Computed values

compound	symmetry	system	functional	remark	density of states within about 0.2 eV of the Fermi level [states/eV per atom]
SrZn₃	Pmmn	(100) face, 8.6 Å film	HSE06	-	0.447
LaSb₂	P4/nmm	(100) face, 13.6 Å film	LDA	-	0.479
D023 Ag₃Mg	-	(100) face, 10.2 Å film	PBEsol	doubtful	0.365
Ni₅V	Cmmm	(100) face, 3.5 Å film	HSE06	-	0.860